Computed values

Crystal & Space group & Method & B$_0$ [GPa] \\
\hline
LaPt$_2$Si$_2$ & I4/mmm & DFT (r2SCAN) & 136 \\
Cr9C7N2 & Immm & DFT (r2SCAN) & 257 \\